DFT results

Task: estimate the DFT-PBEsol result for randomly placed Ag atoms on Ru sites in Ru [P63/mmc] (12.0 per 100 lattice sites).
Answer: typical dNN(Ag–Ag) 2.68 Å, typical interatomic distance from silver to the closest ruthenium atom 2.67 Å and typical dNN(Ru–Ru) 2.58 Å

Task: estimate the DFT-PBEsol result for random substitution of nickel by silver in Ni1 Si1 [Pnma] (24% of Ni sites, equivalent to 12.0 per 100 total lattice sites).
Answer: typical dNN(Ag–Ag) 2.78 Å, typical interatomic distance from silver to the closest nickel atom 2.71 Å, typical interatomic distance from silver to the closest silicon atom 2.45 Å, typical dNN(Ni–Ni) 2.68 Å, typical interatomic distance from nickel to the closest silicon atom 2.28 Å and typical dNN(Si–Si) 2.60 Å